Calculated properties

[a mean-field microkinetic model on rev-vdW-DF2 (worse than guessing on published processes)] thermal ALD of CoAl on Al/Co-terminated CoAl(110) from Co(iPr-amd)2, then Al(CH3)2Cl, then H2, doses: 10 Pa for 2 s then 100 Pa for 10 s then 100 Pa for 10 s, with 5 s purges, iPr-amd: N,N'-diisopropylacetamidinate (remark: this model missed its lab check; the window may not be saturated; the precursor already loosens a ligand as it lands; the model has no sink for the precursor's carbon, so any that stays limits growth; the precursor may go on decomposing, so the real window may end far lower; the film may be impure): low-temperature edge of the ALD window for temperatures scanned from 50 to 400 °C = 325 °C
[a mean-field microkinetic model on rev-vdW-DF2 (worse than guessing on published processes)] thermal ALD of Ni on Ni(111) from Ni(EtCp)2, then O3, doses: 10 Pa for 2 s then 100 Pa for 10 s, with 5 s purges (remark: this model missed its lab check; the growth of metal is probably false, as such processes give oxides; may miss an oxide, with no Hubbard U; the model has no sink for the precursor's carbon, so any that stays limits growth; saturation is unsure, as dense layers rebuild the surface; rests on which adsorbates are assumed to crowd each other; the precursor may go on decomposing, so the real window may end far lower; the film may be impure): low-temperature edge of the ALD window for temperatures scanned from 50 to 400 °C = 175 °C
[a mean-field microkinetic model on optB88-vdW//rev-vdW-DF2 (worse than guessing on published processes)] iridium thermal ALD on Ir(100) with [Ir(η⁵-C5H4Me)(η⁴-1,3-C6H8)] as the metal source and N2H4 as the counter-reactant, doses: 10 Pa for 2 s then 100 Pa for 10 s, with 5 s purges, chd: 1,3-cyclohexadiene (remark: this model missed its lab check; the precursor already loosens a ligand as it lands; the model has no sink for the precursor's carbon, so any that stays limits growth; near this end, the cycles swing, perhaps falsely, and their mean is taken): low-temperature edge of the ALD window for temperatures scanned from 50 to 400 °C = 350 °C
[a mean-field microkinetic model on r2SCAN+rVV10//rev-vdW-DF2 (worse than guessing on published processes)] thermally activated ALD of Pt on platinum (111) with a Pt(CH3)2(η⁴-1,5-cod) half-cycle followed by the N2H4 half-cycle, doses: 10 Pa for 2 s then 100 Pa for 10 s, with 5 s purges, cod: 1,5-cyclooctadiene (remark: this model missed its lab check; the precursor already loosens a ligand as it lands; the model has no sink for the precursor's carbon, so any that stays limits growth): low-temperature edge of the ALD window for temperatures scanned from 50 to 400 °C = 300 °C
[a mean-field microkinetic model on optB88-vdW//rev-vdW-DF2 (worse than guessing on published processes)] Co(iPr-amd)2/HCOOH thermal ALD of Co on Co(0001), doses: 10 Pa for 2 s then 100 Pa for 10 s, with 5 s purges, iPr-amd: N,N'-diisopropylacetamidinate (remark: this model missed its lab check; the precursor already loosens a ligand as it lands; the model has no sink for the precursor's carbon, so any that stays limits growth; saturation is unsure, as dense layers rebuild the surface): low-temperature edge of the ALD window for temperatures scanned from 50 to 400 °C = 300 °C
[a mean-field microkinetic model on rev-vdW-DF2 (worse than guessing on published processes)] thermal ALD cycle RhCp(CO)2/purge/H2/purge for Rh growth on Rh(100), doses: 10 Pa for 2 s then 100 Pa for 10 s, with 5 s purges (remark: this model missed its lab check; the precursor already loosens a ligand as it lands; the model has no sink for the precursor's carbon, so any that stays limits growth; rests on which adsorbates are assumed to crowd each other; the precursor may go on decomposing, so the real window may end far lower; the film may be impure; the window has gaps): low-temperature edge of the ALD window for temperatures scanned from 50 to 400 °C = 100 °C
[a mean-field microkinetic model on rev-vdW-DF2 (worse than guessing on published processes)] thermal ALD of TaN on N-terminated ε-TaN(10-11) from TaI5, then NH3, doses: 10 Pa for 2 s then 100 Pa for 10 s, with 5 s purges (remark: this model missed its lab check; the model lacks some of a nitride's states, so a lack of growth may be false; rests on which adsorbates are assumed to crowd each other; by-products leave only because the model's crowding weakens their binding; a dose's limit may be the assumed depth at some temperatures): low-temperature edge of the ALD window for temperatures scanned from 50 to 400 °C = 350 °C, upper edge of the ALD window within the scanned range of 50 to 400 °C = 400 °C